Simulation summary

formula & symmetry & system & functional & computed bandgap [eV] \\
\hline
Bi$_3$Te$_4$ & R-3m & - & HSEsol & 0.00 \\
Co$_3$Ta$_2$Si & P6$_3$/mmc & - & HSE06 & 0.00 \\
NbVS5 & P21/m & sheet, 1 layer & HSE12s+SOC & 0.00 \\
BiSb$_7$O$_{12}$ & P1 & - & HSE06 & 3.14 \\
AuCuBa$_2$O$_4$ & P4/mmm & - & GAM & 0.00 \\
(10-10) CoAgRb$_2$Cl$_6$ surface & P-3m1 & thickness t = 11.8 Å & HSE06 & 2.72 \\
CoNa3O2(100) surface & P4_2/mnm & 9.3 Å film & HSE06 & 1.86 \\
AgMg$_2$Ca$_3$ & P4/mmm & - & HSE06 & 0.00 \\